First-principles data

We ran PBEsol ΔSCF on r2SCAN+rVV10 geometries on a surface Ru atom (bonded to 9 Ru, and to Hf of the adsorbate; level with the adsorbate-free surface's top heavy atom) beside intact adsorbed HfI4 on bare Ru(0001) surface (coverage 0.99 per nm²) (remark: its lab check passed, but had no case like this; partly dissociated, with a bond stretched by over 18%) and found that its Ru 3d5/2 XPS peak position on a Fermi-referenced binding-energy scale calibrated with one measured line is 279.47 eV and its Ru 3d5/2 relative binding energy (substrate line set to zero) is -0.52 eV.